{"formula": "(010)-oriented wolframite-type scandium tantalate surface", "case": "film 5.7 angstroms in thickness", "xc": "r2SCAN", "surface energy [J/m2]": 1.0}